Simulation summary

compound & case & functional & remark & result \\
\hline
isolated system of one neutral sulfur atom and one neutral iodine atom & lowest state identified, atoms colliding head-on, vs. initial relative kinetic energy & scalar-relativistic LDA & not checked against measurements & r$_{min}$(E = 1 eV) 1.798 angstrom; r$_{min}$(E = 3 eV) 1.732 angstrom; r$_{min}$(E = 10 eV) 1.590 angstrom; r$_{min}$(E = 30 eV) 1.389 angstrom; r$_{min}$(E = 100 eV) 1.105 angstrom; r$_{min}$(E = 300 eV) 0.829 angstrom \\
isolated system of one neutral aluminum atom and one neutral mercury atom & lowest state identified, atoms colliding head-on, vs. initial relative kinetic energy & scalar-relativistic LDA & not checked against measurements & r$_{min}$(E = 1000 eV) 0.570 angstrom; r$_{min}$(E = 3000 eV) 0.3971 angstrom \\